{"formula": "unsupported (010) nanosheet comprising 6 cationic layers of m-ZrO2 (P21/c)", "case": "1×2 lateral cell, bare surfaces", "xc": "r2SCAN+rVV10", "remark": "the same calculation in HSE06 missed its lab check; the k-mesh can miss a band edge", "ionisation energy (from the bulk band edge, mean of both faces) [eV]": 8.09}
{"formula": "acidic Si–O hydrolysis (cluster: Si(OH)F2-OSiH3, model for: SiO2, etchant: aq. H3O⁺)", "case": "plus 3 explicit H2O, etchant conc. 1 M, proceeding associatively", "xc": "PBE0-D3(BJ)/SMD//B3LYP-D4", "remark": "this method missed its lab check; probably too high, as the hydronium must stay beside the bond", "Gibbs energy of the fourth transition state relative to the separated reactants (Si-O breaks and H transfer, 25 °C) [kJ/mol]": 71.0, "Gibbs energy of the product complex relative to the separated reactants (25 °C) [kJ/mol]": 46.4}
{"formula": "gas-phase reaction MoOF4 → MoOF3 + F", "xc": "a collision-limit estimate on ωB97M(2)//PBE0-D3(BJ)", "remark": "not checked against measurements", "log10 of an upper bound on the high-pressure rate constant in s⁻¹ (200 °C)": -28.7, "log10 of an upper bound on the high-pressure rate constant in s⁻¹ (300 °C)": -20.4, "log10 of an upper bound on the high-pressure rate constant in s⁻¹ (400 °C)": -14.6}
{"formula": "the reaction CH3I* → CH3* + I* on Si-terminated C54-TiSi2(111)", "xc": "harmonic transition-state theory on r2SCAN+rVV10//rev-vdW-DF2", "remark": "the same calculation in rev-vdW-DF2 missed its lab check on barriers", "log10 of the forward rate constant in s⁻¹ (200 °C)": 3.7, "log10 of the forward rate constant in s⁻¹ (300 °C)": 5.3, "log10 of the forward rate constant in s⁻¹ (400 °C)": 6.4, "log10 of the backward rate constant in s⁻¹ (300 °C, per site at unit coverages)": -5.2, "log10 of the reaction probability per collision from the gas (300 °C)": -5.2}
{"formula": "aqueous cleavage of the Si-O bond of SiH2(OH)-OSiH3 (a cluster model of hydrogen silsesquioxane) by water (helped by H3PO4)", "case": "plus 3 explicit H2O, etchant conc. 1 M, proceeding associatively", "xc": "LC-ωPBE-D3(BJ)/SMD//B3LYP-D4", "remark": "this method missed its lab check; the change with temperature is unreliable", "log10 of the Eyring rate per bond in s⁻¹ (80 °C, 1 mol/L of etchant)": 0.9, "log10 of the Eyring rate per bond in s⁻¹ (160 °C, 1 mol/L of etchant)": 1.2}
{"formula": "the first transition state in the aqueous cleavage of the Si-O bond of Si(OH)3-OB(OH)3⁻ (a cluster model of borosilicate glass) by H3PO4", "case": "3 further explicit waters, etchant at 1 mol/L, associative path; at this point: Si-O forms", "xc": "B3LYP-D4/C-PCM", "Si-O distance (bond to the leaving group) [Å]": 1.645, "magnitude of the imaginary frequency [cm-1]": 145, "Si-O distance (forming bond) [Å]": 2.198, "angle between the forming bond and the bond to the leaving group [degrees]": 85}
{"formula": "GaAs (F-43m) at a substitutional C doping level of 6.9×10²⁰ cm⁻³ (Ga-site dopant fraction x = 3.12%)", "case": "periodic neutral impurities, r2SCAN lattice of the undoped host", "xc": "r2SCAN meta-GGA", "mean linear lattice strain if the cell were freed [%]": -0.423, "linear lattice strain per dopant density [Å³]": -6.16}
{"formula": "H-doped β-Ga2O3 (C2/m, 1.11% of O sites substituted, 6.3×10²⁰ cm⁻³)", "case": "r2SCAN cell dimensions of the dopant-free crystal, periodic neutral dopants, site 3-fold coordinated by Ga (1 of these tetrahedral), local point group m, spin-orbit effects excluded", "xc": "TASK on r2SCAN geometries", "remark": "not checked against measurements; another form is close in energy, and other methods may prefer it", "Fermi level above the conduction band edge (undoped host with as many electrons in rigid bands) [eV]": 0.773, "density of states at the Fermi level (undoped host with as many electrons in rigid bands) [per eV per cm³]": 1.4e+21}
{"formula": "gaseous MoCl4(NH2)", "xc": "ωB97M-V//PBE0-D3(BJ)", "ground-state spin multiplicity": 2}
{"formula": "the first transition state in the aqueous cleavage of the Si-O bond of Si(C3H7)(OH)2-OSiH3 (a cluster model of a low-k film or a silane's monolayer) by OH⁻", "case": "3 further explicit waters, etchant at 1 mol/L, associative path; at this point: Si-O forms", "xc": "B3LYP-D4/C-PCM", "Si-O distance (bond to the leaving group) [Å]": 1.700, "magnitude of the imaginary frequency [cm-1]": 177, "Si-O distance (forming bond) [Å]": 2.339, "angle between the forming bond and the bond to the leaving group [degrees]": 173}
{"formula": "aqueous Si–N cleavage in a silicon nitride cluster model (ring Si(NH2)2NH(SiH2NH)3, site Si(NH2)2-NH, etchant HF)", "case": "plus 3 explicit H2O, etchant conc. 1 M, proceeding associatively", "xc": "ωB97M-V/C-PCM//B3LYP-D4", "remark": "this method missed its lab check", "Gibbs energy of the reactant complex relative to the separated reactants (25 °C) [kJ/mol]": 13.4, "Gibbs energy of the first transition state relative to the separated reactants (Si-F forms, 25 °C) [kJ/mol]": 31.0, "Gibbs energy of the first intermediate relative to the separated reactants (adduct, 25 °C) [kJ/mol]": -38.3, "Gibbs energy of the second intermediate relative to the separated reactants (adduct, 25 °C) [kJ/mol]": 20.5, "Gibbs energy of the third transition state relative to the separated reactants (H transfer, 25 °C) [kJ/mol]": 20.1, "Gibbs energy of the third intermediate relative to the separated reactants (adduct, 25 °C) [kJ/mol]": 10.2}
{"formula": "bare RuAl(110)", "case": "C atom (in C12H13Ru; bonded to H and 2 C, and to Ru of the surface; one of 2 alike) of reacted (benzene)(1,3-cyclohexadiene)ruthenium (split into C12H13Ru (on Al and Ru) and H (on Ru)), coverage 1.00 per nm²", "xc": "PBEsol ΔSCF on r2SCAN+rVV10 geometries", "remark": "its lab check passed, but had no case like this; other products may be lower", "core-level C 1s binding energy (from the Fermi level, calibrated to one measured line) [eV]": 284.35}
{"formula": "GaAs (F-43m) at a substitutional C doping level of 8.1×10²⁰ cm⁻³ (Ga-site dopant fraction x = 3.7%)", "case": "periodic dopants in charge state q = 0, undoped lattice parameters from r2SCAN, w/o SOC", "xc": "r2SCAN meta-GGA", "remark": "not checked against measurements", "energy of the conduction valley at L relative to the band edge (undoped host) [eV]": 0.410}
{"formula": "non-crystalline In–Ga–Zn oxide with [In]:[Ga]:[Zn] = 2:2:1", "case": "O atom (bonded to 3 In and 1 Ga at 1.94 to 2.43 Å), defect-free, melt-quenched sample 1", "xc": "r2SCAN with semicore states", "remark": "such values missed their lab check; a learned potential made the glass", "quadrupole coupling C_Q of ¹⁷O [MHz]": 3.31}
{"formula": "dissociative electron attachment to gas-phase Rh(O)H yielding RhO⁻ + H", "xc": "PBE0-D3(BJ)//ωB97X-D3(BJ)", "remark": "not checked against measurements", "thermochemical threshold energy at 0 K [eV]": 1.13}
{"formula": "indium(III) phosphide", "case": "As-for-In substitution, neutral charge state", "xc": "HSE06 hybrid DFT", "remark": "from a small supercell, whose images affect the defect strongly", "distance from As to P (the 4 nearest P) [Å]": 2.54, "stretching force constant between As and P (the 4 nearest P) [eV/Å²]": 3.0}
{"formula": "an adlayer of CH3 on Ni-terminated δ-Ni2Si(100) (axes b < a < c)", "case": "1.05 nm² cell", "xc": "r2SCAN+rVV10//rev-vdW-DF2", "remark": "not checked against measurements", "mean adsorption energy per adsorbate (negative if bound) (9.6 per nm²) [eV]": -1.71}
{"formula": "O adatom overlayer on N/Ti-terminated TiN(100)", "case": "slab area 1.07 × 10⁻¹⁴ cm² per cell", "xc": "optB88-vdW//rev-vdW-DF2", "remark": "not checked against measurements", "mean formation energy per adsorbate (0.9 per nm², against O2(g)) [eV]": -3.21, "mean formation energy per adsorbate (3.7 per nm², against O2(g)) [eV]": -2.95, "mean formation energy per adsorbate (5.6 per nm², against O2(g)) [eV]": -2.73}
{"formula": "germanium", "case": "interstitial Li atom, at the energy minimum of the migration path", "xc": "r2SCAN meta-GGA", "remark": "this method missed its lab check", "isotropic principal value of the elastic dipole (positive if it expands the crystal) (charge +1, Fermi level at the valence band top) [eV]": 4.1}
{"formula": "bare tungsten(110)", "case": "inhibitor layer of aniline (bound by aniline → C6H6N* + ½ H2), 1.48 nm² of surface per supercell", "xc": "rev-vdW-DF2//r2SCAN+rVV10", "remark": "r2SCAN+rVV10 missed its lab check on layers' densities and losses", "reaction energy per added molecule (from 0 to 0.7 per nm²) [eV]": -2.65, "reaction energy per added molecule (from 0.7 to 1.3 per nm²) [eV]": -2.78}
{"formula": "nitrogen substituting for oxygen in amorphous InGaZnO4", "case": "O site with bonds of 1.86 Å to Ga, 2.17 Å to In, and 2.18 and 2.19 Å to Zn before substitution", "xc": "r2SCAN meta-GGA", "remark": "a learned potential made the glass; not checked against measurements, and a related check on crystals missed; one site in one model", "transition level above valence band (+1/-1) [eV]": 1.09}
{"formula": "(2×2)-O_hcp/Ru(0001) at θ_O = 0.25", "case": "Cr atom (in C5CrO5; bonded to 5 C, and to 3 Ru of the surface) of reacted Cr(CO)6 (split into C5CrO5 (on Ru) and CO (on Ru)), adsorbate coverage of 0.99 per nm²", "xc": "PBEsol ΔSCF on r2SCAN+rVV10 geometries", "remark": "its lab check passed, but had no case like this; its calibration, in a metal, may not carry over; other products may be lower; less sure for a transition metal in a compound", "core-level Cr 2p3/2 binding energy (from the Fermi level, calibrated to one measured line) [eV]": 574.07}
{"formula": "the reaction Mo(EtCp)* → Mo* + (EtCp)* on Mo(110)", "xc": "RPBE//rev-vdW-DF2", "activation barrier from the adsorbed reactant [eV]": 0.04}
{"formula": "2×1-reconstructed Si(100) slab with both atoms of every dimer singly F-terminated", "case": "surface F atom (bonded to Si; level with the adsorbate-free surface's top heavy atom) beside reacted GaMe3 (split into C2H6Ga (on Si) and CH3 (on Si)), adsorbate coverage of 0.85 per nm²", "xc": "r2SCAN+rVV10", "remark": "other products may be lower", "bond length F-Si [Å]": 1.63}